{"formula": "wurtzite aluminum nitride", "case": "Zn-H pair (Zn(Al)–H(i)), charge -1, spin 1/2, about Cs symmetry, nucleus: Al with 4 N at 1.88 to 1.91 Å and 1 H at 1.96 Å, 1.96 Å from the atom with the most spin, mean of 2 alike", "xc": "r2SCAN on HSE06 geometries", "remark": "this charge is never the stable one", "quadrupole coupling eQVzz/h of ²⁷Al [MHz]": -1.86, "net spin on the atom (in its Voronoi cell) [electrons]": 0.003}
{"formula": "corundum (aluminum oxide)", "case": "Ge-Zn pair (Ge(Al)–Zn(Al)), charge -1, spin 1/2, about C3 symmetry, nucleus: Al with 6 O at 1.83 to 1.99 Å, 2.82 Å from the atom with the most spin, mean of 3 alike", "xc": "PBEsol on HSE06 geometries", "remark": "this charge is never the stable one", "quadrupole coupling eQVzz/h of ²⁷Al [MHz]": 2.99, "net spin on the atom (in its Voronoi cell) [electrons]": 0.000}